When La_Sn in inverse spinel O₄SnZn₂ (P4₁22, No. 91) is calculated with HSE06, the shortest La–O separation, defect charge +1 is 2.25 angstrom, the displacement of La from the lattice site in charge state +1 is 0.41 angstrom, the shortest La–O separation, defect charge 0 is 2.23 angstrom, the displacement of La from the lattice site in charge state 0 is 0.31 angstrom, the shortest La–O separation, defect charge -1 is 2.26 angstrom and the displacement of La from the lattice site in charge state -1 is 0.27 angstrom.